{"compound": "BiPd₄BaAs₂", "space_group": "P4/mmm, #123", "method": "r²SCAN", "spectral extent of optical hyperbolicity [eV]": 0.24, "average imaginary part of the interband relative permittivity (800–2500 nm)": 26}
{"compound": "Sn₃SeS₃", "space_group": "Cmcm, #63", "method": "r²SCAN+rVV10", "CIELAB lightness": 70, "a* coordinate in CIELAB color space": -4, "yellowness (b*)": -4, "C*ab": 5}
{"compound": "K₂C₂", "space_group": "I4₁/acd, #142", "method": "r²SCAN", "energy above the convex hull [meV per atom]": 164, "crystal binding energy relative to isolated atoms [eV atom⁻¹]": 4.10, "theoretical density [g/cm^3]": 1.61, "experiment": "density 1.62 g/cm³ (X-ray)"}
{"compound": "U₃Sr₄BaO₁₄", "space_group": "Cmce, #64", "method": "r²SCAN shifted to the HSE06 gap+SOC", "direct-transition absorption onset at α = 1 × 10⁴ cm⁻¹ [eV]": 3.88, "calculated E_onset − Eg [eV]": 0.26, "direct-transition absorption onset at α = 10 × 10⁴ cm⁻¹ [eV]": 4.97, "α at 589 nm (direct transitions only) [per μm]": 0.00, "photovoltaic efficiency limit of a 0.5 μm film from direct optical transitions [%]": 0.2}
{"compound": "Ir₄RhCo₅", "space_group": "P1̄, #2", "method": "r²SCAN", "elastic constant C44 [GPa]": 174, "elastic constant C55 [GPa]": 148, "elastic constant C66 [GPa]": 126, "elastic constant C14 [GPa]": 17.4, "elastic constant C15 [GPa]": 23.6, "elastic constant C16 [GPa]": -38.1}
{"compound": "Np₂CrRb₃S₆", "space_group": "C2/m, #12", "method": "r²SCAN+rVV10", "energy above the convex hull [meV per atom]": 57, "crystal binding energy relative to isolated atoms [eV atom⁻¹]": 4.52, "theoretical density [g/cm^3]": 5.13, "spin-orbit-corrected formation energy per atom [eV atom⁻¹]": -1.610}
{"compound": "CuCeLiP₂", "space_group": "P3m1, #156", "method": "r²SCAN", "calculated smallest valence-to-conduction band separation at the same k-point [eV]": 0.63}
{"compound": "IrTe₂S₆", "space_group": "C2/m, #12", "method": "r²SCAN+rVV10", "centre of gravity of the occupied S 3p states with respect to the Fermi energy [eV]": -3.29}
{"compound": "NbV2Au2", "space_group": "I4/mmm", "method": "r²SCAN", "log-log slope of magnetic moment versus volume": 2.26, "bulk modulus under hydrostatic loading [GPa]": 146}
{"compound": "ZnTl₂GeSe₄", "space_group": "I4̄2m, #121", "method": "HSE06", "calculated smallest valence-to-conduction band separation at the same k-point [eV]": 0.91, "bandgap calculated with spin–orbit coupling (SOC) [eV]": 0.71, "calculated direct band gap with SOC [eV]": 0.71}
{"compound": "PbCm₂Si₂S₈", "space_group": "Cc, #9", "method": "r²SCAN", "magnitude of the Cm spin magnetic moment with spin-orbit coupling [Bohr magnetons]": 6.55, "net spin magnetisation including spin-orbit coupling [μB per formula unit]": 13.67}
{"compound": "Ag(O2)F", "space_group": "Cmcm", "method": "r²SCAN+rVV10", "E(VB) − E(VB−1) in the spin channel of the valence-band maximum [eV]": 0.00}